HSE06 hybrid DFT gives the (112̄0) surface of Ta₄GaAlC₂ (tantalum gallium aluminum carbide) (#187) (4.6 Å film) a calculated E_gap of 0.00 eV.
AM05 gives Sc₆InGaN₈ (scandium indium gallium nitride) (#5) (remark: doubtful: it includes the strain energy of another functional's geometry) a mixing enthalpy with respect to C2/c Sc₃InN₄ and C2/c Sc₃GaN₄ of 7.200 meV atom⁻¹.